{"formula": "a-HfO2 (6.7 OH/nm²)", "case": "tetrakis(ethylmethylamido)hafnium adsorbed on a full inhibitor layer of butylphosphonic acid (bound by BuPO3H2 + OH* → PC4H10O3* + H2O; 3.3 per nm²), 1.19 nm² supercell", "xc": "rev-vdW-DF2//r²SCAN+rVV10", "remark": "not checked against measurements; one patch of a glass that a learned potential made", "molecular ΔE_ads (negative for binding) [eV]": -0.72}
{"formula": "clean Ru(0001)", "case": "1-hexyne adsorbed, 1.01 nm² supercell", "xc": "r²SCAN+rVV10", "molecular ΔE_ads (negative for binding) [eV]": -3.71}